Simulation summary

[r²SCAN+rVV10] Al2SbAs (space group P-4m2), aluminum-site ruthenium, ordered alloy: minimum Ru–As interatomic distance in charge state +1 = 2.41 Å, off-centre displacement of the Ru atom at charge +1 = 0.10 Å, minimum Ru–As interatomic distance in charge state 0 = 2.42 Å, off-centre displacement of the Ru atom at charge 0 = 0.20 Å
[DD-RSH-CAM] luzonite-type Ga3AlAs4, aluminum-site ruthenium, ordered alloy: minimum Ru–As interatomic distance in charge state -2 = 2.43 Å, off-centre displacement of the Ru atom at charge -2 = 0.00 Å